At the PBEsol level, the band of the bend of OH bonded to Si (3 modes per cell) at the reacting site before the step O-H* + HfCl4 → O-HfCl3* + HCl on β-Si3N4(0001) with 6.0 OH/nm² and 6.0 NH/nm² (cell area 1.5 nm²) (remark: not checked against measurements; rough, from few k-points) shows an IR intensity per cell summed over both in-plane directions of 230 km/mol.